Computed values

1. HfSn2S4Se2, 2D sheet, isotropic in-plane strain of +2.4%: HSE06@PBE (remark: doubtful) electron affinity χ 5.6 eV
2. Ge4NF4Cl, 2D sheet: DFT (LDA) (remark: doubtful) electron affinity χ 2.6 eV